Calculated properties

According to GGA-PBEsol, a (110)-oriented film of Ta₈Rh (roughly 14 angstroms thick) has a workfunction of 4.87 eV.